Simulation summary

ordered Hf1.5Zr1.5N2 (space group C2/m, #12) (+3% uniaxial strain along [001], other dimensions held) was studied in PBE, where its mean nearest-neighbour distance equals 2.288 Å, its shortest center-to-vertex distance in the Zr coordination polyhedron equals 2.282 Å and its first-shell Zr bond distance (max.) equals 2.348 Å.